Calculated properties

* Si dangling bond backed by Si_2O, with added SH, in the interface region of HfO₂ on a Si(001) substrate, interface 2 (lower Si(001) face in contact with HfO₂), 0.6 Å into the Si: r2SCAN (remark: one site in one model; the passivant also bonds to other atoms; this method missed its lab check) S–H interatomic distance, q = 0 1.357 Å, harmonic-approximation S-H stretch wavenumber ν̃ at q = 0 2489 1/cm, anharmonic S-H stretch wavenumber, charge state 0 2338 1/cm, harmonic S–deuterium stretch wavenumber, q = 0 1787 1/cm, anharmonic stretch wavenumber of the S-D bond, charge 0 1710 1/cm
* Si dangling bond (backed by three O) with added SH near the interface of SiO2 on Si(110), d_int = 4.3 Å (in a-SiO₂, from interface #2): r2SCAN (remark: one site in one model; this method missed its lab check) S–H interatomic distance, q = 0 1.346 Å, harmonic-approximation S-H stretch wavenumber ν̃ at q = 0 2665 1/cm, anharmonic S-H stretch wavenumber, charge state 0 2572 1/cm, harmonic S–deuterium stretch wavenumber, q = 0 1914 1/cm, anharmonic stretch wavenumber of the S-D bond, charge 0 1865 1/cm